{"compound": "TaMnIr2", "space_group": "P4/mmm", "method": "r2SCAN", "largest atom-resolved magnetic moment [μ_B]": 3.48, "saturation magnetization [T]": 0.00, "magnitude of the spin polarisation P at the Fermi energy [%]": 0.00, "energy of the lowest non-ferromagnetic order relative to the ferromagnetic state [meV per magnetic atom]": -64}
{"compound": "Ca3Cu8Sn4", "space_group": "P63mc", "method": "r2SCAN", "enthalpy of formation [eV per atom]": -0.3}